Simulation summary

With LAK ΔSCF on r2SCAN geometries, we obtain for a Ga atom (with a share of the trapped electrons; neighbours O at 1.96, 1.96 and 1.96 Å; nearest metal In at 2.67 Å; 1.53 Å from the defect) at an O vacancy with one H 2.0 Å away (charge -1; as H on metal; the missing O was bonded to 1 In and 2 Ga; the metals nearest to the vacant site are Ga at 1.5 Å, In at 1.6 Å, Ga at 2.3 Å, Ga at 3.3 Å and Zn at 3.6 Å) in amorphous In-Ga-Zn oxide (In:Ga:Zn = 1:4:1) (remark: not checked against measurements; a learned potential made the glass; metals trap two of the electrons, and in HSE06 such forms are almost never as stable as charge +1; without the cell's charged background, about 0.2 eV higher per unit of positive charge) a core-level Ga 2p binding-energy shift (relative to its element's mean in the defect-free film) of 0.18 eV.